Calculated properties

| compound | space group | lab value | method | remark | B/G | P-wave velocity V_P [km/s] | transverse wave speed c_T [km/s] | Debye-averaged speed of sound [km/s] | θ_D [K] | minimal lattice thermal conductivity (k_min) [W/(m K)] |
|---|---|---|---|---|---|---|---|---|---|---|
| Ag₄PdF₅ | I4/m | - | DFT-r2SCAN | metallic, and in good metals electrons carry most of the heat | 3.93 | 3.50 | 1.53 | 1.72 | 210 | 0.61 |
| CaPd₆Al₄ | P-6m2 | - | DFT-r2SCAN | metallic, and in good metals electrons carry most of the heat | 2.49 | 5.29 | 2.71 | 3.03 | 357 | 0.93 |
| Mo₂PdPt₃ | Pmm2 | - | DFT-r2SCAN | metallic, and in good metals electrons carry most of the heat | 2.08 | 5.33 | 2.89 | 3.22 | 388 | 1.0 |
| YZr3Co8 | R3m | - | DFT-r2SCAN | metallic, and in good metals electrons carry most of the heat | 2.21 | 5.47 | 2.90 | 3.25 | 398 | 1.1 |
| Ca₄Mn₃SbO₁₂ | P-1 | - | r2SCAN+U | metallic, and in good metals electrons carry most of the heat | 1.98 | 7.81 | 4.29 | 4.78 | 640 | 1.8 |
| Y₃AsSe₂ | P-3m1 | - | DFT-r2SCAN | metallic, and in good metals electrons carry most of the heat | 1.71 | 5.06 | 2.90 | 3.22 | 332 | 0.72 |
| Cu2ZnSiSe4 | Pmn21 | - | DFT-r2SCAN | - | 2.25 | 4.62 | 2.44 | 2.73 | 294 | 0.69 |
| Bi₅CuS₈ | C2 | - | DFT-r2SCAN | - | 1.97 | 3.37 | 1.85 | 2.06 | 211 | 0.46 |
| serrabrancaite (MnPO₄·H₂O) | - | - | r2SCAN+U | - | 1.77 | 6.32 | 3.59 | 3.99 | 553 | 1.6 |
| Ti₃Ir₂CuGa₂Al | Amm2 | - | DFT-r2SCAN | metallic, and in good metals electrons carry most of the heat | 1.91 | 5.65 | 3.14 | 3.50 | 425 | 1.1 |
| YbIrIn₅ | P4/mmm | - | DFT-r2SCAN | metallic, and in good metals electrons carry most of the heat | 1.92 | 3.60 | 2.00 | 2.22 | 233 | 0.52 |
| CeRu₄B₄ | I4₁/acd | - | DFT-r2SCAN | metallic, and in good metals electrons carry most of the heat | 1.92 | 6.90 | 3.83 | 4.26 | 559 | 1.6 |
| Sr2CoScAsO3 | P4/nmm | - | DFT-r2SCAN | metallic, and in good metals electrons carry most of the heat | 1.75 | 5.80 | 3.30 | 3.67 | 435 | 1.1 |
| Sc3Ir7Si4 | C2/m | - | DFT-r2SCAN | metallic, and in good metals electrons carry most of the heat | 2.24 | 5.38 | 2.85 | 3.18 | 382 | 1.0 |
| BiRhO3 | Pnma | - | DFT-r2SCAN | - | 2.87 | 5.38 | 2.63 | 2.95 | 382 | 1.1 |
| HfBe13 | Fm-3c | - | DFT-r2SCAN | metallic, and in good metals electrons carry most of the heat | 0.92 | 8.89 | 5.91 | 6.47 | 933 | 2.7 |
| AgMn₃Sn₂S₈ | R3m | - | DFT-r2SCAN | metallic, and in good metals electrons carry most of the heat | 3.92 | 4.62 | 2.02 | 2.28 | 245 | 0.63 |
| BaSrGa₃ | Cmcm | - | DFT-r2SCAN | metallic, and in good metals electrons carry most of the heat | 1.63 | 3.32 | 1.93 | 2.14 | 206 | 0.42 |
| FeGa(BO3)2 | R-3 | - | r2SCAN+U | - | 1.87 | 8.76 | 4.89 | 5.45 | 786 | 2.4 |
| Mn3Zn11 | Immm | - | DFT-r2SCAN | metallic, and in good metals electrons carry most of the heat | 1.69 | 4.70 | 2.70 | 3.00 | 365 | 0.94 |
| Rb3BP2 | C2/c | - | r2SCAN+rVV10 | - | 2.23 | 3.34 | 1.77 | 1.98 | 186 | 0.38 |
| SrCaF4 | R-3m | Ca0.5Sr0.5F2 (alloy, Fm-3m): Debye temperature = 346 K (diffraction, X-ray Debye-Waller factor) | DFT-r2SCAN | - | 2.16 | 5.87 | 3.14 | 3.51 | 425 | 1.1 |
| C₆H₁₆N₂O₆P₂Pb | C2/c | - | r2SCAN+rVV10 | - | 2.56 | 3.75 | 1.90 | 2.13 | 304 | 0.97 |
| CaNiMoO(PO4)2 | Pnma | - | r2SCAN+U | - | 1.96 | 6.02 | 3.32 | 3.70 | 476 | 1.3 |